bare rutile SnO2(110), etch step *SnF + HF(g) → *SnF-F + H (on 1 O) (HF splitting its H-F bond; once the site has reacted with 1 HF), 1.29 nm² cell | r²SCAN+rVV10 (remark: sensitive to the slab's thickness; so low a frequency is only rough) | TS imag. freq. (lower limit) 94 cm⁻¹